Relaxed structures from a DFT study of these cases:
- an O vacancy with added NH near the interface of amorphous SiO2 on β-Ga2O3(-201)
- an O vacancy near the interface of amorphous SiO2 on β-Ga2O3(-201)

They can include metastable forms and reference structures, such as a clean host or a free molecule. Learned potentials proposed many of the starting structures, and made any amorphous part.

A periodic cell (Ga60HNO155Si33), relaxed in r2SCAN:
250
Lattice="10.5862 0 0 0.3246 10.5813 0 0 0 27.0751" pbc="T T T"
Ga 4.101 6.849 0.311
Ga 7.997 0.605 0.383
Ga 10.269 2.898 0.656
Ga 1.763 4.774 0.701
O 9.789 1.113 0.845
O 3.517 5.177 0.85
O 5.827 7.187 0.907
O 8.052 9.406 0.907
O 1.434 3.036 1.126
O 8.968 6.541 1.057
O 2.076 0.336 1.226
Ga 6.378 8.851 1.34
O 10.764 8.894 1.273
O 6.946 1.651 1.424
O 3.038 8.013 1.39
O 4.122 2.389 1.489
O 6.299 4.484 1.467
O 5.139 10.126 1.532
O 9.074 3.868 1.586
O 0.837 5.989 1.698
Ga 4.562 4.1 2.227
Ga 0.158 0.087 2.289
Ga 7.447 3.247 2.321
Ga 6.589 6.114 2.333
Ga 9.038 8.471 2.283
Ga 5.322 1.223 2.356
Ga 2.481 2.104 2.418
Ga 1.484 7.556 2.44
Ga 3.531 9.619 2.428
Ga 9.696 5.471 2.547
O 7.206 8.005 2.987
O 0.795 1.532 3.324
O 1.713 9.325 3.338
O 9.532 10.062 3.277
O 2.985 3.689 3.41
O 5.085 5.688 3.394
O 10.042 7.294 3.424
O 3.494 0.754 3.473
O 5.788 2.882 3.471
O 7.956 5.318 3.458
O 6.372 0.104 3.651
O 8.537 2.283 3.668
O 0.137 4.387 3.74
O 4.547 8.547 3.684
O 2.327 6.545 3.796
Ga 8.039 0.611 4.188
Ga 10.233 2.69 4.214
Ga 1.849 4.828 4.243
Ga 4.053 6.881 4.275
Ga 6.204 9.048 4.278
Ga 1.546 9.433 5.235
Ga 3.419 0.944 5.319
Ga 5.598 3.088 5.28
Ga 7.771 5.234 5.303
Ga 9.93 7.335 5.293
O 5.101 1.415 5.892
O 7.285 3.562 5.881
O 9.461 5.662 5.896
O 1.026 7.781 5.855
O 3.221 9.848 5.859
O 0.061 0.048 6.027
O 6.58 6.425 6.032
O 8.719 8.526 5.998
O 7.893 0.728 6.067
O 2.261 2.152 6.089
O 10.094 2.821 6.083
O 4.44 4.263 6.09
O 1.68 4.925 6.104
O 3.854 7.039 6.113
O 6.017 9.173 6.1
Ga 9.391 10.05 7.049
Ga 6.1 0.372 7.142
Ga 0.708 1.568 7.098
Ga 8.305 2.473 7.09
Ga 2.898 3.677 7.126
Ga 10.504 4.559 7.105
Ga 5.054 5.797 7.114
Ga 2.079 6.677 7.08
Ga 7.199 7.933 7.12
Ga 4.236 8.808 7.131
O 9.512 1.231 8.095
O 3.276 5.427 8.114
O 0.533 6.093 8.131
O 5.449 7.552 8.106
O 2.678 8.207 8.106
O 7.615 9.693 8.1
O 4.862 10.362 8.135
O 6.781 1.89 8.196
O 1.099 3.326 8.15
O 8.954 3.962 8.183
O 6.094 4.722 8.345
O 8.243 6.826 8.307
O 10.406 8.963 8.257
O 1.718 0.505 8.356
O 3.917 2.622 8.396
Ga 9.936 7.289 8.848
Ga 7.774 5.159 8.93
Ga 1.513 9.399 8.86
Ga 3.398 0.95 9.011
Ga 5.592 3.069 8.997
Ga 9.364 1.362 9.934
Ga 0.918 3.465 10.012
Ga 3.107 5.58 9.958
Ga 5.265 7.679 9.969
Ga 7.408 9.863 9.969
O 6.975 8.135 10.431
O 9.13 10.288 10.43
O 4.806 5.977 10.476
O 0.436 1.798 10.587
O 2.599 3.928 10.576
O 4.129 8.927 10.625
O 1.982 6.802 10.723
O 9.793 7.333 10.698
O 1.288 9.447 10.688
O 5.943 0.444 10.803
O 3.233 1.196 10.844
O 7.622 5.211 10.801
O 5.534 3.218 10.883
O 10.334 4.609 10.907
O 8.332 2.346 11.228
Ga 10.207 9.202 11.619
Ga 0.472 6.203 11.689
Ga 7.947 7.088 11.665
Ga 2.646 8.377 11.737
Ga 5.73 4.961 11.832
Ga 1.499 0.733 11.908
Ga 3.515 2.889 11.917
Ga 6.509 1.858 11.952
Ga 8.768 4.176 11.987
Ga 4.689 10.32 11.954
O 8.666 8.681 12.506
O 10.402 0.196 12.655
O 6.352 6.503 12.653
O 2.908 10.019 12.665
O 4.181 4.434 12.849
O 0.709 7.863 12.826
Ga 9.154 1.437 12.941
O 4.777 1.676 12.868
O 1.971 2.336 12.93
O 8.972 5.955 12.95
O 1.423 5.171 12.991
O 3.624 7.293 12.958
O 6.977 3.687 13.172
O 7.502 0.809 13.296
O 9.704 3.135 13.337
N 5.641 9.494 13.321
Ga 3.089 5.721 13.611
Ga 7.425 9.525 13.55
Ga 0.861 3.563 13.726
Ga 5.344 7.734 13.714
H 4.735 1.546 13.824
Si 8.44 6.559 14.457
Si 0.586 7.859 14.461
O 7.453 7.825 14.582
Si 7.005 3.855 14.833
O 0.88 9.359 14.944
O 1.723 6.846 15.042
O 9.848 7.142 15.064
O 7.834 5.214 15.181
O 0.753 4.188 15.446
O 4.822 7.167 15.384
O 7.652 2.519 15.511
O 5.5 3.925 15.489
O 9.251 0.367 15.603
O 3.15 5.123 15.673
Si 1.52 5.49 15.954
Si 0.483 10.424 16.083
O 1.137 1.137 16.266
Si 8.095 1.234 16.381
O 3.255 2.743 16.407
Si 4.187 4.064 16.41
Si 4.843 7.99 16.731
O 3.893 9.336 16.822
O 6.842 0.327 16.876
O 6.363 8.447 17.141
Si 2.112 1.983 17.277
O 0.956 5.952 17.367
O 0.514 9.551 17.433
O 8.893 1.69 17.702
O 4.494 4.531 17.936
O 4.23 7.104 17.971
Si 6.738 9.763 17.985
O 2.991 1.017 18.199
O 8.082 4.122 18.163
O 1.297 2.945 18.305
Si 3.799 10.075 18.274
Si 10.749 6.265 18.746
O 9.128 6.41 18.679
Si 4.859 5.884 18.801
O 6.461 6.108 18.805
O 5.352 10.114 18.812
Si 8.432 2.706 18.851
Si 0.992 9.195 18.937
O 7.987 9.514 19.002
Si 7.889 5.446 19.083
O 2.584 9.405 19.142
O 0.725 7.652 19.302
O 7.058 2.186 19.548
Si 0.612 3.433 19.706
O 0.526 5.046 19.724
O 9.706 2.814 19.837
O 10.55 10.092 19.831
O 4.287 5.88 20.316
Si 8.998 9.787 20.251
O 7.899 4.957 20.626
Si 6.936 1.544 21.043
O 1.397 3.044 21.04
O 8.105 0.447 21.094
O 5.489 0.862 21.279
O 9.089 8.551 21.299
O 3.307 10.274 21.719
Si 4.383 5.58 21.925
Si 7.296 4.344 22.006
O 7.321 2.724 22.073
O 5.731 4.717 22.146
Si 4.13 0.807 22.157
O 3.541 2.292 22.154
Si 2.331 3.327 22.324
O 3.021 4.787 22.33
O 0.872 8.787 22.533
Si 9.809 8.659 22.757
Si 2.154 9.772 22.814
O 4.505 6.865 22.911
O 8.26 4.918 23.159
O 1.182 0.582 23.292
O 9.268 10.012 23.492
O 9.301 7.351 23.57
O 4.535 0.513 23.695
O 1.467 3.089 23.703
O 3.052 9.182 24.019
Si 8.259 6.217 24.125
O 6.718 6.624 24.254
Si 0.925 1.717 24.389
Si 5.209 7.174 24.375
O 5.523 8.758 24.629
Si 4.394 9.884 24.641
O 9.933 1.599 24.746
Si 8.995 0.245 24.89
O 8.716 5.795 25.6
O 4.27 6.682 25.581
O 7.679 0.732 25.662
O 1.684 1.423 25.806
O 9.918 9.694 25.906
O 4.082 10.45 26.128
O 0.229 7.228 26.31
O 1.796 9.376 26.333
Si 2.261 0.164 26.67
O 10.711 4.634 26.717
Si 0.365 8.779 26.696
Si 9.782 6.038 26.767

A periodic cell (Ga60HNO155Si33), relaxed in r2SCAN:
250
Lattice="10.5862 0 0 0.3246 10.5813 0 0 0 27.0751" pbc="T T T"
Ga 4.11 6.845 0.32
Ga 8.007 0.599 0.39
Ga 10.278 2.892 0.662
Ga 1.774 4.767 0.706
O 9.799 1.107 0.85
O 3.528 5.17 0.855
O 5.837 7.181 0.914
O 8.062 9.399 0.91
O 1.444 3.029 1.131
O 8.979 6.537 1.064
O 2.084 0.328 1.234
Ga 6.388 8.846 1.343
O 10.774 8.886 1.278
O 6.955 1.647 1.428
O 3.046 8.006 1.399
O 4.131 2.384 1.493
O 6.309 4.479 1.473
O 5.147 10.119 1.537
O 9.085 3.863 1.592
O 0.847 5.982 1.702
Ga 4.573 4.094 2.232
Ga 0.168 0.08 2.295
Ga 7.456 3.242 2.326
Ga 6.6 6.109 2.341
Ga 9.049 8.462 2.287
Ga 5.331 1.218 2.36
Ga 2.49 2.099 2.423
Ga 1.492 7.549 2.449
Ga 3.54 9.612 2.436
Ga 9.707 5.464 2.554
O 7.217 7.999 2.991
O 0.804 1.527 3.328
O 1.722 9.317 3.344
O 9.541 10.056 3.277
O 2.994 3.683 3.416
O 5.094 5.682 3.4
O 10.056 7.288 3.431
O 3.502 0.748 3.477
O 5.797 2.877 3.474
O 7.968 5.314 3.464
O 6.382 0.098 3.651
O 8.548 2.278 3.671
O 0.148 4.381 3.748
O 4.556 8.539 3.69
O 2.335 6.537 3.805
Ga 8.049 0.605 4.188
Ga 10.243 2.684 4.218
Ga 1.86 4.82 4.256
Ga 4.061 6.873 4.282
Ga 6.213 9.043 4.279
Ga 1.553 9.426 5.242
Ga 3.425 0.94 5.322
Ga 5.604 3.085 5.283
Ga 7.784 5.229 5.309
Ga 9.947 7.324 5.301
O 5.108 1.411 5.891
O 7.294 3.557 5.881
O 9.473 5.654 5.909
O 1.04 7.774 5.869
O 3.228 9.842 5.862
O 0.062 0.044 6.018
O 6.591 6.424 6.03
O 8.733 8.517 5.999
O 7.9 0.719 6.064
O 2.268 2.149 6.091
O 10.104 2.817 6.088
O 4.446 4.263 6.089
O 1.689 4.92 6.117
O 3.861 7.034 6.123
O 6.027 9.169 6.1
Ga 9.4 10.044 7.047
Ga 6.109 0.365 7.139
Ga 0.709 1.565 7.095
Ga 8.312 2.465 7.088
Ga 2.906 3.674 7.132
Ga 10.518 4.55 7.124
Ga 5.064 5.794 7.115
Ga 2.093 6.671 7.1
Ga 7.211 7.928 7.116
Ga 4.245 8.804 7.132
O 9.512 1.223 8.093
O 3.286 5.418 8.132
O 0.546 6.087 8.146
O 5.461 7.552 8.107
O 2.696 8.204 8.126
O 7.628 9.681 8.094
O 4.868 10.357 8.132
O 6.791 1.88 8.189
O 1.115 3.318 8.169
O 8.963 3.952 8.189
O 1.712 0.492 8.332
O 6.111 4.724 8.331
O 8.255 6.825 8.312
O 10.42 8.957 8.258
O 3.934 2.618 8.387
Ga 9.948 7.286 8.847
Ga 7.786 5.154 8.926
Ga 1.522 9.396 8.87
Ga 3.389 0.951 8.98
Ga 5.611 3.069 8.986
Ga 9.353 1.358 9.932
Ga 0.961 3.436 10.044
Ga 3.133 5.537 9.985
Ga 5.279 7.676 9.966
Ga 7.438 9.838 9.961
O 6.991 8.117 10.437
O 9.162 10.265 10.417
O 4.828 5.976 10.479
O 0.421 1.781 10.592
O 2.64 3.888 10.624
O 9.821 7.325 10.702
O 4.195 8.924 10.696
O 1.32 9.429 10.704
O 5.985 0.387 10.825
O 3.162 1.149 10.794
O 5.621 3.252 10.841
O 7.662 5.217 10.801
O 2.03 6.783 10.764
O 10.362 4.591 10.927
O 8.326 2.312 11.259
Ga 7.983 7.056 11.635
Ga 10.223 9.185 11.621
Ga 0.502 6.19 11.696
Ga 5.744 4.941 11.819
Ga 2.699 8.378 11.756
Ga 1.495 0.708 11.906
Ga 4.677 10.46 11.937
Ga 6.431 1.856 12.001
Ga 3.554 2.818 12.018
Ga 8.78 4.151 11.989
O 8.639 8.677 12.48
O 6.364 6.508 12.636
O 10.395 0.173 12.659
O 2.934 10.016 12.696
O 4.762 1.614 12.8
O 0.7 7.857 12.839
Ga 9.144 1.425 12.913
O 1.939 2.314 12.934
O 4.208 4.434 12.855
O 1.424 5.161 13.018
O 8.977 5.951 12.959
O 3.645 7.287 13.014
O 6.981 3.693 13.179
O 7.51 0.774 13.345
O 9.695 3.118 13.352
N 5.621 9.492 13.404
Ga 3.096 5.691 13.609
Ga 7.49 9.527 13.589
Ga 0.853 3.543 13.741
Ga 5.378 7.643 13.744
H 5.206 10.004 14.184
Si 8.442 6.551 14.454
Si 0.581 7.864 14.473
O 7.434 7.824 14.565
Si 6.995 3.852 14.838
O 0.883 9.365 14.951
O 1.703 6.85 15.066
O 9.823 7.175 15.072
O 7.822 5.223 15.184
O 4.847 7.167 15.425
O 7.656 2.528 15.526
O 5.506 3.951 15.513
O 0.744 4.183 15.458
O 9.246 0.354 15.622
O 3.147 5.128 15.668
Si 1.515 5.486 15.961
Si 0.481 10.421 16.097
O 1.131 1.134 16.289
Si 8.094 1.238 16.387
O 3.238 2.757 16.425
Si 4.182 4.065 16.414
Si 4.861 7.984 16.774
O 3.924 9.341 16.826
O 6.839 0.321 16.873
O 6.384 8.444 17.165
Si 2.108 1.986 17.293
O 0.957 5.937 17.382
O 0.515 9.535 17.439
O 8.886 1.684 17.715
O 4.477 4.539 17.943
O 4.235 7.114 18.009
Si 6.751 9.771 18.002
O 3 1.02 18.206
O 8.088 4.119 18.176
O 1.291 2.936 18.329
Si 3.81 10.082 18.283
O 9.129 6.41 18.691
Si 4.859 5.874 18.82
O 6.461 6.098 18.812
Si 10.751 6.259 18.758
O 5.362 10.117 18.824
Si 8.431 2.701 18.864
Si 1 9.188 18.943
O 8.003 9.526 19.012
Si 7.892 5.442 19.095
O 2.595 9.4 19.138
O 0.733 7.645 19.312
O 7.056 2.182 19.561
Si 0.606 3.429 19.726
O 0.519 5.041 19.741
O 10.566 10.091 19.84
O 9.701 2.806 19.854
O 4.292 5.867 20.334
Si 9.014 9.791 20.264
O 7.898 4.956 20.639
O 8.12 0.451 21.105
Si 6.944 1.54 21.057
O 1.391 3.044 21.062
O 5.501 0.851 21.295
O 9.1 8.551 21.306
O 3.316 10.266 21.725
Si 4.388 5.572 21.944
Si 7.301 4.34 22.021
O 3.546 2.287 22.147
O 7.328 2.72 22.086
Si 4.136 0.803 22.165
O 5.736 4.709 22.167
Si 2.336 3.321 22.338
O 3.027 4.781 22.349
O 0.881 8.781 22.54
Si 9.818 8.654 22.765
Si 2.163 9.766 22.822
O 4.513 6.862 22.921
O 8.269 4.913 23.17
O 1.191 0.576 23.297
O 9.277 10.006 23.499
O 9.31 7.345 23.575
O 4.532 0.518 23.706
O 1.481 3.08 23.72
O 3.061 9.177 24.026
Si 8.268 6.213 24.135
O 6.728 6.623 24.262
Si 0.935 1.708 24.399
Si 5.22 7.174 24.383
O 5.534 8.759 24.628
Si 4.401 9.882 24.649
O 9.942 1.593 24.753
Si 9.004 0.239 24.898
O 8.724 5.791 25.61
O 4.28 6.686 25.589
O 7.688 0.724 25.669
O 1.693 1.411 25.815
O 9.93 9.686 25.911
O 4.092 10.441 26.137
O 0.239 7.221 26.315
O 1.807 9.365 26.34
Si 2.27 0.154 26.68
O 10.72 4.628 26.722
Si 0.375 8.771 26.702
Si 9.793 6.032 26.775

A periodic cell (Ga60HNO155Si33, charge +1, net moment 1 μB), relaxed in r2SCAN:
250
Lattice="10.5862 0 0 0.3246 10.5813 0 0 0 27.0751" pbc="T T T"
Ga 4.098 6.84 0.306
Ga 7.995 0.601 0.373
Ga 10.265 2.897 0.641
Ga 1.76 4.769 0.693
O 9.783 1.114 0.847
O 3.512 5.173 0.863
O 5.821 7.179 0.913
O 8.051 9.402 0.903
O 1.423 3.038 1.139
O 8.971 6.543 1.057
O 2.07 0.336 1.232
Ga 6.377 8.845 1.318
O 10.763 8.891 1.272
O 6.947 1.642 1.426
O 3.037 8.005 1.395
O 4.116 2.386 1.491
O 6.294 4.482 1.474
O 5.137 10.117 1.533
O 9.076 3.861 1.592
O 0.84 5.977 1.708
Ga 4.556 4.096 2.226
Ga 0.153 0.086 2.28
Ga 5.319 1.218 2.345
Ga 7.444 3.242 2.311
Ga 6.583 6.114 2.338
Ga 9.037 8.463 2.274
Ga 2.474 2.1 2.416
Ga 1.48 7.553 2.433
Ga 3.525 9.613 2.419
Ga 9.696 5.466 2.539
O 7.201 8.005 2.985
O 0.79 1.525 3.332
O 1.709 9.319 3.339
O 9.527 10.058 3.273
O 2.983 3.68 3.424
O 5.084 5.682 3.411
O 10.043 7.292 3.425
O 3.487 0.747 3.472
O 5.783 2.876 3.47
O 7.957 5.324 3.459
O 6.357 0.111 3.66
O 8.524 2.29 3.678
O 4.529 8.551 3.7
O 10.711 4.395 3.76
O 2.313 6.551 3.813
Ga 8.033 0.609 4.169
Ga 10.227 2.691 4.198
Ga 1.844 4.827 4.238
Ga 4.043 6.879 4.271
Ga 6.196 9.047 4.261
Ga 1.545 9.422 5.224
Ga 3.414 0.936 5.307
Ga 5.594 3.079 5.271
Ga 7.773 5.228 5.294
Ga 9.942 7.322 5.287
O 5.086 1.415 5.909
O 7.275 3.564 5.89
O 9.453 5.663 5.921
O 1.025 7.782 5.886
O 3.209 9.848 5.878
O 0.056 0.037 6.021
O 6.584 6.416 6.042
O 8.732 8.51 6.007
O 7.886 0.719 6.057
O 2.263 2.14 6.102
O 10.094 2.82 6.08
O 4.442 4.246 6.107
O 1.681 4.922 6.11
O 3.852 7.029 6.125
O 6.019 9.165 6.094
Ga 9.394 10.042 7.029
Ga 6.104 0.36 7.122
Ga 0.694 1.563 7.074
Ga 8.302 2.465 7.069
Ga 2.895 3.667 7.122
Ga 10.508 4.552 7.102
Ga 5.059 5.785 7.106
Ga 2.084 6.667 7.092
Ga 7.207 7.924 7.102
Ga 4.24 8.794 7.113
O 9.498 1.228 8.08
O 3.278 5.405 8.131
O 0.539 6.08 8.149
O 5.453 7.554 8.109
O 2.697 8.197 8.144
O 7.624 9.684 8.085
O 4.868 10.338 8.147
O 6.787 1.875 8.198
O 1.109 3.33 8.158
O 8.957 3.945 8.198
O 1.683 0.502 8.343
O 8.234 6.836 8.335
O 10.402 8.967 8.28
O 3.909 2.608 8.429
O 6.09 4.729 8.351
Ga 9.94 7.282 8.836
Ga 1.511 9.395 8.849
Ga 7.776 5.152 8.917
Ga 3.371 0.926 8.956
Ga 5.602 3.063 8.983
Ga 9.306 1.399 9.903
Ga 7.449 9.859 9.935
Ga 0.94 3.484 10.011
Ga 3.135 5.508 9.972
Ga 5.275 7.693 9.951
O 9.161 10.298 10.422
O 4.799 6.012 10.499
O 6.967 8.164 10.463
O 0.383 1.831 10.557
O 2.635 3.862 10.635
O 2.006 6.752 10.734
O 9.82 7.353 10.701
O 4.191 8.941 10.735
O 1.349 9.444 10.714
O 6.005 0.436 10.799
O 3.114 1.038 10.815
O 5.601 3.285 10.846
O 7.65 5.242 10.801
O 10.349 4.613 10.922
O 8.312 2.341 11.258
Ga 7.98 7.081 11.624
Ga 10.218 9.2 11.607
Ga 0.477 6.196 11.707
Ga 2.672 8.296 11.683
Ga 1.411 0.818 11.83
Ga 5.737 4.974 11.815
Ga 4.791 10.484 11.869
Ga 6.441 1.924 12.005
Ga 8.768 4.174 11.985
Ga 3.544 2.885 12.082
O 8.649 8.697 12.487
O 10.396 0.203 12.641
O 6.357 6.537 12.63
O 2.913 10.063 12.634
O 4.748 1.635 12.768
O 0.723 7.881 12.826
Ga 9.13 1.443 12.928
O 1.922 2.328 12.935
O 4.197 4.492 12.88
O 1.432 5.178 13.012
O 8.98 5.976 12.951
O 3.612 7.346 13.022
O 6.967 3.707 13.177
O 7.494 0.793 13.334
O 9.691 3.137 13.34
N 5.615 9.527 13.385
Ga 7.495 9.546 13.593
Ga 0.839 3.577 13.75
Ga 3.082 5.747 13.666
Ga 5.381 7.671 13.738
H 5.22 10.054 14.166
Si 8.436 6.578 14.447
Si 0.584 7.892 14.466
O 7.417 7.847 14.553
Si 6.988 3.87 14.844
O 0.913 9.397 14.923
O 1.692 6.859 15.058
O 9.813 7.225 15.052
O 7.816 5.246 15.168
O 4.819 7.187 15.399
O 7.654 2.54 15.51
O 5.497 3.971 15.511
O 0.727 4.209 15.46
O 9.252 0.375 15.594
O 3.135 5.149 15.675
Si 1.502 5.503 15.979
Si 0.484 10.437 16.092
O 1.135 1.144 16.288
Si 8.095 1.249 16.377
O 3.224 2.777 16.405
Si 4.175 4.079 16.421
O 6.844 0.319 16.843
Si 4.848 7.994 16.763
O 3.913 9.353 16.807
O 6.375 8.45 17.131
Si 2.11 2.002 17.296
O 0.939 5.966 17.384
O 0.502 9.526 17.413
O 8.886 1.699 17.699
O 4.465 4.549 17.945
O 4.224 7.118 17.989
Si 6.75 9.771 17.981
O 3.022 1.041 18.191
O 8.082 4.132 18.163
O 1.29 2.95 18.326
Si 3.808 10.095 18.268
O 9.118 6.422 18.694
Si 4.85 5.889 18.82
O 6.451 6.111 18.794
Si 10.737 6.276 18.773
O 5.361 10.115 18.8
Si 8.425 2.714 18.854
Si 0.987 9.202 18.931
O 8.001 9.526 18.987
Si 7.88 5.451 19.091
O 2.581 9.425 19.111
O 0.727 7.663 19.314
O 7.049 2.187 19.539
Si 0.601 3.438 19.728
O 0.517 5.052 19.74
O 9.696 2.817 19.841
O 10.55 10.112 19.812
Si 9.002 9.8 20.248
O 4.282 5.89 20.331
O 7.879 4.96 20.629
Si 6.923 1.548 21.038
O 8.095 0.453 21.087
O 1.384 3.047 21.06
O 5.475 0.868 21.265
O 9.099 8.559 21.287
O 3.297 10.281 21.717
Si 4.373 5.586 21.942
Si 7.282 4.345 22.014
O 7.309 2.726 22.068
Si 4.124 0.811 22.157
O 3.534 2.296 22.165
O 5.719 4.719 22.16
Si 2.325 3.332 22.341
O 3.011 4.794 22.34
O 0.871 8.794 22.531
Si 9.809 8.661 22.752
Si 2.152 9.777 22.819
O 4.498 6.875 22.92
O 8.253 4.917 23.161
O 1.181 0.585 23.305
O 9.263 10.011 23.487
O 9.3 7.35 23.558
O 4.545 0.505 23.687
O 1.461 3.095 23.718
O 3.053 9.187 24.021
Si 8.255 6.221 24.12
O 6.716 6.635 24.25
Si 0.913 1.723 24.396
Si 5.206 7.176 24.383
Si 4.393 9.891 24.646
O 9.919 1.603 24.745
O 5.514 8.757 24.664
Si 8.987 0.244 24.883
O 8.711 5.803 25.598
O 4.267 6.664 25.583
O 7.669 0.723 25.658
O 1.658 1.433 25.824
O 9.918 9.695 25.903
O 4.074 10.475 26.125
O 0.234 7.227 26.313
O 1.798 9.377 26.338
Si 2.252 0.173 26.67
O 10.706 4.634 26.716
Si 0.365 8.78 26.691
Si 9.779 6.042 26.76
